Ag<sub>2</sub>MgSe<sub>4</sub>Si (I-42m) by r2SCAN+rVV10 => calculated density 4.89 g cm⁻³, decomposition energy (negative if stable) 55 meV atom⁻¹, E<sub>coh</sub> per atom 3.55 eV/atom
Ge<sub>2</sub>Zr (Cmcm), (010) surface plane, slab: large by DFT-r2SCAN => H adsorption energy (r2SCAN) -0.11 eV
bixbyite In2O3 (Ia-3), interstitial B by DFT-r2SCAN (remark: may include the filling of a band) => interstitial boron binding energy -1.01 eV
Cu<sub>2</sub>HgS<sub>3</sub>SeSi (Cm) by an optimally tuned hybrid (PBE-based, with a spin-orbit correction) => excess of the minimum direct energy gap over E<sub>g</sub> as predicted by the optimally tuned hybrid 0.00 eV
Ir<sub>6</sub>LuO<sub>36</sub>Y<sub>17</sub> (P1) by r2SCANh => theoretical E<sub>gap</sub> with SO coupling 3.34 eV, calculated density 6.96 g cm⁻³, decomposition energy (negative if stable) 57 meV atom⁻¹
AsKSe<sub>2</sub> (Cc) by DFT-HSE06 => theoretical bandgap 2.4 eV
SrAl2Te4 (I422) by DFT-r2SCAN => net magnetization 0.0 μ_B/atom
SrBi2O(BO3)2 (P63/m) by DFT-r2SCAN => bulk modulus B<sub>0</sub> 73 GPa
ordered Mg<sub>0.25</sub>Cd<sub>0.75</sub>Se (P-43m) by DFT-r2SCAN => calculated density 4.99 g cm⁻³, decomposition energy (negative if stable) 3 meV atom⁻¹, E<sub>coh</sub> per atom 2.82 eV/atom
CHf<sub>3</sub>Sn (Cmcm) by DFT-r2SCAN => calculated density 12.17 g cm⁻³, decomposition energy (negative if stable) -26 meV atom⁻¹, E<sub>coh</sub> per atom 6.71 eV/atom, electronic density of states at the Fermi level N(E<sub>F</sub>) 0.41 per eV per atom
LiAlGeSe4 (I-4) by DFT-r2SCAN => high-frequency dielectric constant ε<sub>∞</sub> (r2SCAN) 5.81
Ba<sub>2</sub>Fe<sub>6</sub>O<sub>11</sub> (Pnnm), lithium in an interstitial position by r2SCAN+U => interstitial lithium binding energy 1.39 eV, insertion voltage for a single Li atom 1.39 V, change in cell volume induced by one extra lithium atom 6.1 Å^3, change in the cell's net magnetic moment due to a single lithium interstitial 1 μB